DFT results

Task: estimate the r2SCAN result for H_i defect in amorphous Ga-Zn oxide, cation ratio Ga:Zn = 2:1 (avg. over sites) (remark: a learned potential made the glass; not checked against measurements; leaves out levels buried in the valence band, so may be too shallow; some of its traps are shallow in r2SCAN, and may ionise in a larger cell).
Answer: filled Kohn-Sham defect level relative to the conduction band minimum (charge -1, as a hydroxyl beside two trapped electrons) -0.96 eV